Simulation summary

Rb₃KI₄ (Cmmm, No. 65) was studied in SOGGA11-X, where its calculated electronic band gap equals 6.2 eV.